Formula & Space group & Functional & Result \\
\hline
GaPOSe₃ & P1, #1 & DFT (r2SCAN) & mean net atomic charge of Ga from Bader analysis 1.28 e; mean net atomic charge of P from Bader analysis 1.45 e; mean net atomic charge of O from Bader analysis -1.46 e; mean net atomic charge of Se from Bader analysis -0.42 e \\
Ti₂PdAl₈ & P4/mmm, #123 & DFT (r2SCAN) & mean net atomic charge of Ti from Bader analysis 0.91 e; mean net atomic charge of Pd from Bader analysis -3.66 e; mean net atomic charge of Al from Bader analysis 0.23 e \\
La2Rh3IrSn4 & P-4m2 & DFT (r2SCAN) & mean net atomic charge of La from Bader analysis 1.62 e; mean net atomic charge of Rh from Bader analysis -1.04 e; mean net atomic charge of Ir from Bader analysis -1.16 e; mean net atomic charge of Sn from Bader analysis 0.26 e \\
LaYNi₂ & Pmc2₁, #26 & DFT (r2SCAN) & mean net atomic charge of La from Bader analysis 1.10 e; mean net atomic charge of Y from Bader analysis 1.48 e; mean net atomic charge of Ni from Bader analysis -1.29 e \\
VN (vanadium mononitride) & I4₁md, #109 & DFT (r2SCAN) & mean net atomic charge of V from Bader analysis 1.48 e; mean net atomic charge of N from Bader analysis -1.48 e \\
Bi2Ti4O11 & C2/m & DFT (r2SCAN) & mean net atomic charge of Bi from Bader analysis 1.98 e; mean net atomic charge of Ti from Bader analysis 2.35 e; mean net atomic charge of O from Bader analysis -1.22 e \\
Ba₂Pd₆BiP & Pmmn, #59 & DFT (r2SCAN) & mean net atomic charge of Ba from Bader analysis 1.33 e; mean net atomic charge of Pd from Bader analysis -0.42 e; mean net atomic charge of Bi from Bader analysis -0.10 e; mean net atomic charge of P from Bader analysis -0.04 e \\
Ca₄As₂S & I-42d, #122 & DFT (r2SCAN) & mean net atomic charge of Ca from Bader analysis 1.42 e; mean net atomic charge of As from Bader analysis -2.05 e; mean net atomic charge of S from Bader analysis -1.59 e \\
NbO(PO₄) (niobyl phosphate) & Cc, #9 & DFT (r2SCAN) & mean net atomic charge of Nb from Bader analysis 2.95 e; mean net atomic charge of P from Bader analysis 3.91 e; mean net atomic charge of O from Bader analysis -1.37 e \\
Sr2Ag2Ga & C2/m & DFT (r2SCAN) & mean net atomic charge of Sr from Bader analysis 1.31 e; mean net atomic charge of Ag from Bader analysis -1.07 e; mean net atomic charge of Ga from Bader analysis -0.48 e \\
BaPt₂Sn₂ & P2₁/m, #11 & DFT (r2SCAN) & mean net atomic charge of Ba from Bader analysis 1.31 e; mean net atomic charge of Pt from Bader analysis -1.18 e; mean net atomic charge of Sn from Bader analysis 0.52 e \\
YZnF5 & C2/c & DFT (r2SCAN) & mean net atomic charge of Y from Bader analysis 2.42 e; mean net atomic charge of Zn from Bader analysis 1.54 e; mean net atomic charge of F from Bader analysis -0.79 e \\